tetragonal Os2Al3 (space group No. 139), suspended 0.77 nm diameter [110]-oriented nanowire, 15 atoms per unit cell, composition Al9Os6, T = 300 K, transport along the wire axis by PBEsol on rescaled r2SCAN geometries (remark: not checked against measurements) -> Sharvin conductance at a Fermi-level offset of -0.2 eV 5.56 G₀, Sharvin conductance at a Fermi-level offset of -0.1 eV 6.04 G₀, Sharvin conductance at a Fermi-level offset of +0.1 eV 4.39 G₀, Sharvin conductance at a Fermi-level offset of +0.2 eV 2.81 G₀